First-principles data

- titanium disilicide (No. 63), magnesium impurity atoms dissolved, chemical potentials bounded by the elemental phases or spontaneous vacancy formation, competing compounds not considered: PBEsol on r2SCAN geometries (remark: the same calculation in r2SCAN missed its lab check) activation energy for Si-vacancy-mediated diffusion at equilibrium under Ti-rich conditions, referenced to the most stable site 0.71 eV, activation energy for Si-vacancy-mediated diffusion at equilibrium under Si-rich conditions, referenced to the most stable site 1.72 eV
- titanium monosilicide (No. 62), potassium impurity atoms dissolved, chemical potentials bounded by the elemental phases or spontaneous vacancy formation, competing compounds not considered: optB86b-vdW on r2SCAN geometries (remark: the same calculation in r2SCAN missed its lab check; this route is in doubt) activation energy for Si-vacancy-mediated diffusion at equilibrium under Ti-rich conditions, referenced to the most stable site 1.97 eV, activation energy for Si-vacancy-mediated diffusion at equilibrium under Si-rich conditions, referenced to the most stable site 5.87 eV
- IrSi (Pnma), dissolved Zn, rich limits set by the pure elements or spontaneous vacancies, ignoring other compounds: PBEsol on r2SCAN geometries (remark: the same calculation in r2SCAN missed its lab check) activation energy for Si-vacancy-mediated diffusion at equilibrium under Ir-rich conditions, referenced to the most stable site 3.01 eV, activation energy for Si-vacancy-mediated diffusion at equilibrium under Si-rich conditions, referenced to the most stable site 6.60 eV